First-principles data

formula, symmetry, functional, average Bader volume per Y atom [Å^3], average Bader volume per Au atom [Å^3], average Bader volume per Ga atom [Å^3]
Au4 Ga1 Y5, "P4/mmm, no. 123", r²SCAN, 15.9, 30.5, 28.4